First-principles data

## m-HfO2, defect pair of an oxygen monovacancy and a lanthanum-on-hafnium substitution, charge +2, spin 1/2, on the O site with 3 Hf at a mean 2.08 Å, about C1 symmetry, nucleus: Hf with 7 O at 2.03 to 2.59 Å, 2.59 Å from the atom with the most spin
r2SCAN on HSE06 geometries results
remark: the isotropic part lacks core polarization
A_iso(¹⁷⁷Hf): -4.26 MHz
dipolar ¹⁷⁷Hf hyperfine coupling constant T (A∥ = a_iso + 2T): 0.15 MHz

## HfZrO4 [Pc, no. 7], oxygen divacancy, polar orthorhombic phase, Hf and Zr in alternate (001) planes, charge +1, spin 1/2, on the O site with 1 Hf and 2 Zr at a mean 2.11 Å and the O site with 2 Hf and 2 Zr at a mean 2.19 Å, about C1 symmetry, nucleus: Hf with 6 O at 2.03 to 2.24 Å, 3.91 Å from the atom with the most spin
DD-PBE0 on HSE06 geometries results
remark: the isotropic part lacks core polarization
A_iso(¹⁷⁷Hf): 87.1 MHz
dipolar ¹⁷⁷Hf hyperfine coupling constant T (A∥ = a_iso + 2T): 7.55 MHz

## HfSiO4 [I41/amd, no. 141], oxygen monovacancy, charge -3, spin 1/2, about Cs symmetry, nucleus: Hf with 7 O at 2.09 to 2.38 Å and 1 Hf at 3.06 Å, 3.06 Å from the atom with the most spin
DD-PBE0 on HSE06 geometries results
remark: hardly checked against measurements for such a metal; the state is in doubt; the orbital term is left out, and may be large; the isotropic part lacks core polarization
A_iso(¹⁷⁷Hf): -21.6 MHz
dipolar ¹⁷⁷Hf hyperfine coupling constant T (A∥ = a_iso + 2T): -2.02 MHz